Computed values

1. Cd2 P4 Si1 Sn1 (space group I-4, tetragonal): HSE06 a-axis length 5.809 angstrom, c 11.05 angstrom, crystal density 4.413 g cm⁻³, mean nearest-neighbour distance 2.370 angstrom, shortest nearest-neighbor distance 2.258 angstrom
2. Co2 Fe1 Ti3 (space group P4/mmm, tetragonal): r2SCAN (remark: doubtful) a-axis length 2.986 angstrom, c 8.953 angstrom, crystal density 6.600 g cm⁻³, mean nearest-neighbour distance 2.574 angstrom, Co–neighbour distance averaged over the 13 closest atoms 2.742 angstrom
3. O3 Pd1 Ra2 (space group Immm, orthorhombic): r2SCAN a-axis length 4.001 angstrom, b 4.155 angstrom, c 13.62 angstrom
4. Ca1 In1 Mg1 (space group I4/mmm, tetragonal): r2SCAN a-axis length 4.631 angstrom, c 15.84 angstrom
5. Hf2 O8 Ti1 Zr1 (space group Pm, monoclinic): PBEsol a-axis length 5.506 angstrom, b 3.273 angstrom, c 6.376 angstrom, conventional unit-cell parameter β 93.90 °
6. Ga1 La2 Ni1 Si2 (space group Imm2, orthorhombic): PBEsol a-axis length 4.149 angstrom, b 4.191 angstrom, c 14.36 angstrom, crystal density 6.150 g cm⁻³, mean nearest-neighbour distance 2.593 angstrom, shortest nearest-neighbor distance 2.297 angstrom
7. Au1 Mg1 Sb1 (space group I-4m2, tetragonal), -2% biaxial strain in the (001) plane: PBEsol a-axis length 4.470 angstrom, c 6.625 angstrom
8. Ca2PtAl3 (space group R-3m): r2SCAN a-axis length 5.515 angstrom, c 13.46 angstrom
9. Co1 Cu1 Sn2 (space group P-6m2, hexagonal): r2SCAN a-axis length 4.023 angstrom, c 10.03 angstrom
10. CaIrO3-type MgGeO3: HSE06 a-axis length 2.805 angstrom, b 9.337 angstrom, c 6.923 angstrom
11. Pt3 Se8 Ti1 (space group P2/m, monoclinic): r2SCAN+D3(BJ) a-axis length 6.341 angstrom, b 3.687 angstrom, c 11.09 angstrom, crystal density 8.099 g cm⁻³, mean nearest-neighbour distance 2.522 angstrom, conventional unit-cell parameter β 90.45 °
12. As5 In7 Sb2 (space group C2/m, monoclinic), S incorporated on the Sb sublattice (S_Sb), site fraction 1/4: PBEsol a-axis length 6.984 angstrom, b 28.64 angstrom, c 4.023 angstrom, mean dopant-site bond length (CN = 6) 2.814 angstrom, relative change in volume per atom -1.760 %
13. C2 O4 Sn1 (space group C2/c, monoclinic), Pb incorporated on the Sn sublattice (Pb_Sn), site fraction 1/6: r2SCAN+rVV10 a-axis length 10.26 angstrom, b 5.406 angstrom, mean dopant-site bond length (CN = 4) 2.434 angstrom, relative change in volume per atom -0.771 %
14. La2 O5 Sr2 (space group Cmce, orthorhombic), Hf incorporated on the La sublattice (Hf_La), site fraction 1/8: r2SCAN a-axis length 12.38 angstrom, b 6.826 angstrom, c 6.705 angstrom, mean dopant-site bond length (CN = 8) 2.491 angstrom, relative change in volume per atom -1.332 %
15. Ba1 In2 Sb1 (space group P4mm, tetragonal): r2SCAN a-axis length 4.594 angstrom, c 6.444 angstrom
16. scheelite-type CaMoO4 (space group I41/a), Sr substituting for Ca, 1 in 4: r2SCAN a-axis length 5.276 angstrom, c 11.53 angstrom, mean dopant-site bond length (CN = 8) 2.541 angstrom, relative change in volume per atom 3.214 %
17. S2 Se8 Sn4 Ti1 (space group P3m1, trigonal), Cl incorporated on the S sublattice (Cl_S) (site 2 of 2), site fraction 1/6: r2SCAN+D3(BJ) a-axis length 3.754 angstrom, c 30.65 angstrom, mean dopant-site bond length (CN = 3) 2.777 angstrom, relative change in volume per atom 0.522 %
18. Ta2PdS6 (space group C2/m), Se substituting for S (site 2 of 3), 1 in 18: r2SCAN+D3(BJ) a-axis length 11.90 angstrom, b 3.283 angstrom, c 10.04 angstrom, mean dopant-site bond length (CN = 3) 2.546 angstrom, relative change in volume per atom 1.156 %
19. ZnMoO4 (space group P2/c), Au substituting for Mo, 1 in 4: r2SCAN a-axis length 4.646 angstrom, b 5.687 angstrom, c 4.978 angstrom, mean dopant-site bond length (CN = 4) 1.980 angstrom, relative change in volume per atom 0.594 %
20. Cd4HgSeTe4 (space group P1): r2SCAN a-axis length 4.582 angstrom, b 6.461 angstrom, c 12.12 angstrom
21. Co2 Fe1 W1 (space group P4/mmm, tetragonal), Au incorporated on the Fe sublattice (Au_Fe), site fraction 1/8: r2SCAN a-axis length 3.571 angstrom, c 3.614 angstrom, mean dopant-site bond length (CN = 12) 2.605 angstrom, relative change in volume per atom 2.082 %
22. U2Ni12P7 (space group P-6), Hf substituting for U (18-fold site), 1 in 4: PBEsol a-axis length 8.935 angstrom, c 3.614 angstrom, mean dopant-site bond length (CN = 18) 2.936 angstrom, relative change in volume per atom -1.026 %
23. Ge1 O6 Ta2 (space group Cc, monoclinic): HSE06 a-axis length 16.91 angstrom, b 4.856 angstrom, c 5.555 angstrom
24. InAl5As6 (space group C2), Mg substituting for In, 1 in 4: r2SCAN a-axis length 12.83 angstrom, b 5.752 angstrom, c 8.096 angstrom, mean dopant-site bond length (CN = 4) 2.577 angstrom, relative change in volume per atom -0.234 %
25. Ge11 Sn1 (space group Cm, monoclinic), Bi incorporated on the Sn sublattice (Bi_Sn), site fraction 1/4: r2SCAN a-axis length 17.81 angstrom, b 4.080 angstrom, c 8.170 angstrom, mean dopant-site bond length (CN = 4) 2.712 angstrom, relative change in volume per atom 1.124 %
26. Al4 Hf1 Ta1 (space group F-43m, cubic), Ti incorporated on the Hf sublattice (Ti_Hf), site fraction 1/4: r2SCAN a-axis length 7.282 angstrom, mean dopant-site bond length (CN = 16) 3.039 angstrom, relative change in volume per atom -0.938 %
27. Mo1 Nb1 S8 W2 (space group Imm2, orthorhombic), Ga incorporated on the W sublattice (Ga_W), site fraction 1/4: r2SCAN+D3(BJ) a-axis length 3.260 angstrom, b 24.27 angstrom, c 5.648 angstrom, mean dopant-site bond length (CN = 6) 2.458 angstrom, relative change in volume per atom 2.332 %
28. Ag1 Pd2 Ti2 (space group P4/mbm, tetragonal): r2SCAN a-axis length 7.410 angstrom, c 2.973 angstrom, crystal density 8.472 g cm⁻³, mean nearest-neighbour distance 2.646 angstrom, shortest nearest-neighbor distance 2.583 angstrom
29. Ta7 W5 (space group Cmmm, orthorhombic), Fe incorporated on the W sublattice (Fe_W) (next to 7 Ta and 7 W), site fraction 1/10: r2SCAN a-axis length 6.473 angstrom, b 19.41 angstrom, c 3.210 angstrom, mean dopant-site bond length (CN = 14) 2.949 angstrom, relative change in volume per atom -1.207 %
30. C1 Ga1 Nb3 (space group Cmcm, orthorhombic): r2SCAN a-axis length 3.289 angstrom, b 10.73 angstrom, c 8.423 angstrom
31. B1 Hf1 Rh3 (space group Pm-3m, cubic): r2SCAN a-axis length 4.096 angstrom
32. Cu1 K6 O8 Si2 (space group P-1, triclinic), S incorporated on the O sublattice (S_O) (site 3 of 4), 12.5% S doping: HSE06 a-axis length 6.328 angstrom, b 6.610 angstrom, c 8.029 angstrom, mean nearest-neighbor distance d_NN of the dopant site 2.179 angstrom, relative change in volume per atom 8.600 %